Computed values

| Crystal | Symmetry | Case | Functional | Remark | me* [m_e] |
|---|---|---|---|---|---|
| yttrium scandium indium nitride (YSc3InN5) | #8 | - | DFT (PBE) | - | 0.38 |
| cesium lithium sulfide (CsLi3S2) | #164 | under biaxial strain of -1% in the (0001) plane | r2SCAN+SOC | - | 0.44 |
| zirconium hafnium oxide (Zr3HfO8) | #25 | +3% strain along the [001] axis, no transverse cell relaxation | RPBE | - | 0.91 |
| CdMnSeTe | #160 | - | PBE+U | not the ground state | 0.09 |
| ScNaF4 | R-3m | +1.6% uniaxial strain along [0001] | GLLB-SC | doubtful | 8.22 |
| SnGe3Si2N8 | #6 | (001) biaxial strain, ε∥ = +3%, ε⊥ = 0 | DFT (PBEsol) | - | 0.26 |
| KLiNb2O6 | R3m | R3m order with 70% unlike pairs | WC | - | 2.37 |
| chromium molybdenum oxide (CrMoO6) | #38 | P = 6 GPa | DFT (r2SCAN) | doubtful | 0.88 |
| Sr3Ga2O5Cl2 | #139 | - | PBE+D3(BJ) | - | 0.32 |
| barium magnesium phosphide (BaMg2P2) | #164 | under biaxial strain of +0.75% in the (0001) plane | DFT (r2SCAN) | - | 0.40 |
| gallium aluminum nitride (GaAl3N4) | #215 | - | PW91 | - | 0.35 |
| Ge2As2Te5 | P-3m1 | +1.2% biaxial strain in the (0001) plane | rVV10 | doubtful: the gap is so narrow that the bands may be inverted | 0.07 |